Simulation summary

Task: estimate the r²SCAN result for La₅Y₃O₁₂ (I2₁2₁2₁) (for T = 600 K).
Answer: phonon thermal conductivity 3.0 W/(m K), phonon thermal conductivity of the isotopically pure crystal 3.0 W/(m K), lattice thermal conductivity at a crystallite size of 100 nm 2.2 W/(m K), phonon thermal diffusivity 1.3 mm²/s, constant-volume heat capacity 2.32 MJ/(m³ K) and anharmonic phonon line width in % of frequency (heat-capacity-weighted average) 4.8

Q: What does r²SCAN give for alpha-quartz-type GaAsO4 (P3121) (at 300 K)?
A: The phonon thermal conductivity is 4.0 W/(m K), the phonon thermal conductivity of the isotopically pure crystal is 4.0 W/(m K), the lattice thermal conductivity at a crystallite size of 100 nm is 2.9 W/(m K), the phonon thermal diffusivity is 1.9 mm²/s, the constant-volume heat capacity is 2.13 MJ/(m³ K) and the anharmonic phonon line width in % of frequency (heat-capacity-weighted average) is 2.2.